| Formula | Symmetry | Case | Method | Remark | CBM effective mass [m0] |
|---|---|---|---|---|---|
| MgZn5Se2Te4 | P3m1 | +2.4% biaxial strain in the (0001) plane | r2SCAN meta-GGA | - | 0.16 |
| SbInF6 | R-3 | -0.75% biaxial strain in the (0001) plane | HSE06 hybrid DFT | doubtful: it relaxed to a cell whose proportions differ from the given one's by over 8% | 0.53 |